Calculated properties

| Compound | Case | Theory | Remark | net areal density of N atoms added per cycle at 400 °C [atoms/nm²] | net areal density of Ti atoms added per cycle at 400 °C [atoms/nm²] |
|---|---|---|---|---|---|
| TiN film grown by thermal ALD from sequential TiF₄ and NH₃ exposures, in that order, on N/Ti-terminated TiN(100) | doses: 10 Pa for 2 s then 100 Pa for 10 s, with 5 s purges | a mean-field microkinetic model on RPBE//rev-vdW-DF2 (worse than guessing on published processes) | this model missed its lab check; the model lacks some of a nitride's states, so a lack of growth may be false; no growth of TiN; that may be false, as this functional puts deposition too far uphill | 0.00 | 0.00 |